{"compound": "Co1 Fe1 Ni2", "space_group": "P4/mmm, #123", "system": "+2% biaxial strain in the (001) plane, other dimensions held", "method": "HSE06", "remark": "without LO-TO splitting", "highest-frequency Γ mode without LO–TO splitting [1/cm]": 278}
{"compound": "Al2 As1 In2 N2 P1", "space_group": "Pmm2, #25", "system": "+2% biaxial strain in the (100) plane, other dimensions held", "method": "PBEsol", "remark": "without LO-TO splitting", "highest-frequency Γ mode without LO–TO splitting [1/cm]": 543}
{"compound": "Al5 N2 P2 Sb1", "space_group": "Cm, #8", "method": "HISS", "volume [Å³ per atom]": 17}
{"compound": "WC-type HfS", "space_group": "P-6m2", "method": "PET-OMAD-S (machine-learned potential)", "volume [Å³ per atom]": 17}
{"compound": "Ca1 Pt2 Y1", "space_group": "P4/mmm, #123", "method": "HSE06", "calculated energy band gap [eV]": 0.0}
{"compound": "Mn1 O6 Pd2 Pt1", "space_group": "Cmmm, #65", "system": "+1.5% biaxial strain in the (001) plane, other dimensions held", "method": "HSE06", "net spin moment [μ_B/atom]": 0.5}
{"compound": "β-ZrSi", "space_group": "Cmcm", "method": "HISS", "remark": "without LO-TO splitting", "highest-frequency Γ mode without LO–TO splitting [1/cm]": 414}
{"compound": "ordered GeSe0.5Te0.5", "space_group": "R3m, #160", "system": "-1.5% uniaxial strain along [1-100]", "method": "rVV10", "remark": "without LO-TO splitting", "highest-frequency Γ mode without LO–TO splitting [1/cm]": 201}
{"compound": "S3 Se3 Ti1 Zr2", "space_group": "P1, #1", "method": "r2SCAN+D3(BJ)", "lowest zone-centre optic mode frequency (negative when imaginary) [1/cm]": 63.85}
{"compound": "Mo1 Nb1 Zr1", "space_group": "Imma, #74", "method": "r2SCAN+SOC", "volume [Å³ per atom]": 19}
{"compound": "ordered Mg0.75Hg0.25O", "space_group": "C2/m, #12", "method": "r2SCAN", "average Hg-site bond length (6 nearest neighbors) [angstrom]": 2.363}
{"compound": "Bi1 S2 Ti1", "space_group": "P-6m2, #187", "system": "+3.6% shear strain between [11-20] and [0001]", "method": "r2SCAN", "net spin moment [μ_B/atom]": 0.2}
{"compound": "Al1 B1 Ga1 In1 P4", "space_group": "Pm, #6", "method": "r2SCAN", "maximum zone-centre vibrational frequency of the computational cell [1/cm]": 622.4, "alloy formation enthalpy from the Pm parent compounds InGa2AlP4 and InB2AlP4 [meV per atom]": 17.44}
{"compound": "Ag1 Al1 S2", "space_group": "R-3m, #166", "method": "r2SCAN+D3(BJ)-ATM", "enthalpy of formation [eV/atom]": -0.9}
{"compound": "Al2Se3", "space_group": "Cc", "system": "-1% biaxial strain in the (001) plane", "method": "r2SCAN", "lowest zone-centre optic mode frequency (negative when imaginary) [1/cm]": 56.83, "⟨ε∞⟩": 5.422, "directionally averaged long-wavelength refractive index": 2.328}
{"compound": "As1 Br1 Cl2", "space_group": "P1, #1", "system": "at 6 GPa", "method": "r2SCAN+D3(BJ)", "remark": "without LO-TO splitting", "highest-frequency Γ mode without LO–TO splitting [1/cm]": 351}